formula & symmetry & method & average volume per atom [Å³/atom] \\
\hline
tetragonal Cu$_{3}$Ir & No. 139 & r²SCAN & 12.3 \\